Q: What does transition-state theory on optB88-vdW//r2SCAN+rVV10 give for benzaldehyde adsorbed on bare tungsten(110) (1.13 nm² cell, gas at 10 Pa) (remark: not checked against measurements)?
A: The common logarithm of the fraction of sites occupied by the intact molecule at equilibrium at 250 °C, disregarding reactions is 0.0.

Task: estimate the HSE06 on r2SCAN geometries result for an O atom (bonded to 1 In and 3 Zn; 3.38 Å from the defect) at an O vacancy (charge +2; the missing O was bonded to 2 Ga and 1 Zn; nearest metals Zn at 1.8 Å, Ga at 2.2 Å, Ga at 2.3 Å, Zn at 2.9 Å and Zn at 3.4 Å) in amorphous InGaZnO₄ (remark: such values missed their lab check; a learned potential made the glass).
Answer: ¹⁷O quadrupole coupling constant (C_Q) -2.58 MHz